compound  space group  theory  average QTAIM atomic volume of Ta [Å³]  average QTAIM atomic volume of Mn [Å³]
MnTa3  P4/mmm, No. 123  r²SCAN  16.8  14.3